When an O atom (bonded to 2 Ga and 1 Zn; 3.23 Å from the defect) at interstitial H (charge +1; as a hydroxyl; nearest metals Zn at 2.6 Å, In at 2.6 Å, In at 2.7 Å, Ga at 3.3 Å and Ga at 3.6 Å) in low-density a-InGaZnO4 model with ρ = 4.75 g·cm⁻³ is calculated with HSE06 on r2SCAN geometries (remark: such values missed their lab check; a learned potential made the glass; includes a lasting rearrangement of the glass), the electric quadrupole coupling constant C_Q of the O-17 nucleus is 4.18 MHz.